r2SCAN predicts that an In atom (bonded to 5 O; to 6 O without the defect; 2.52 Å from the defect) at an O vacancy (charge +2; the missing O was bonded to 2 In and 1 Zn; nearest metals In at 2.5 Å, Zn at 2.6 Å, In at 2.7 Å, Ga at 3.3 Å and Ga at 3.6 Å) in amorphous InGaZnO4 of low density (4.75 g/cm³) (remark: such values missed their lab check, which had only other elements; a learned potential made the glass; the structure isn't a minimum in HSE06; includes a lasting rearrangement of the glass) has a ¹¹⁵In quadrupolar coupling constant C_Q of -125 MHz and a η (EFG) of 0.71.